DFT results

Compound; Case; Functional; Remark; Total spin moment in charge state 0 [μ_B]; Closest Si–Si distance across the vacancy at charge 0 [Å]
vacancy on an O site near the interface of SiO2 with polar-face 4H-SiC (structure model 3); 4H-SiC(000-1)/a-SiO2, C face, interface 2, 4.4 Å into a-SiO2, site coordinated by 2 Si; HSE06; one site in one model; 0.00; 2.35